DFT results

Compound	Symmetry	Functional	Remark	Bulk-to-shear modulus ratio	Longitudinal wave velocity [km/s]	S-wave velocity VS [km/s]	Debye-averaged speed of sound [km/s]	Debye temperature [K]	Amorphous limit of the lattice thermal conductivity [W/(m K)]
B2InZr2	Cmmm, no. 65	r2SCAN	metallic, and in good metals electrons carry most of the heat	1.43	5.72	3.44	3.81	456	1.1
La8Sb3As3	C2	r2SCAN+rVV10	metallic, and in good metals electrons carry most of the heat	1.94	3.88	2.14	2.39	229	0.47
Ca3Pd4Si4	Immm, no. 71	r2SCAN	metallic, and in good metals electrons carry most of the heat	2.43	5.35	2.76	3.09	343	0.84
Ti6ZnBi	Pm-3	r2SCAN	metallic, and in good metals electrons carry most of the heat	2.00	5.08	2.78	3.10	355	0.88
YCuSbO	P4/nmm	r2SCAN	metallic, and in good metals electrons carry most of the heat	2.30	4.47	2.34	2.62	294	0.72
C10H10N2O2S	Cc, no. 9	r2SCAN+rVV10	-	3.65	3.32	1.49	1.68	232	0.76
TiTa2Mn	P4/mmm	r2SCAN	metallic, and in good metals electrons carry most of the heat	2.24	4.99	2.64	2.95	350	0.91
AlFe2Zr2	Immm, no. 71	r2SCAN	metallic, and in good metals electrons carry most of the heat	2.13	5.49	2.95	3.30	383	0.97
ThP7	P212121	r2SCAN	metallic, and in good metals electrons carry most of the heat	1.81	5.51	3.11	3.46	385	0.91
Ba3Ag2Te4	C2/m	r2SCAN+rVV10	-	2.04	3.10	1.69	1.89	172	0.34
HN2P	P2/c, no. 13	r2SCAN	-	0.94	7.43	4.93	5.39	762	2.2
C12H12F12	P-1, no. 2	r2SCAN+rVV10	-	2.22	3.29	1.74	1.95	278	0.87
Ca3Mg7Ag4	C2/m	r2SCAN	metallic, and in good metals electrons carry most of the heat	3.12	4.11	1.95	2.19	227	0.54
TaNbSe3	P21/m	r2SCAN	metallic, and in good metals electrons carry most of the heat	1.51	3.95	2.34	2.60	282	0.64
MgZn2Zr	P4/mmm, no. 123	r2SCAN	metallic, and in good metals electrons carry most of the heat	1.62	5.30	3.09	3.42	390	0.94
CeMnSi2	Cmcm, no. 63	r2SCAN	metallic, and in good metals electrons carry most of the heat	1.31	5.53	3.41	3.76	422	0.98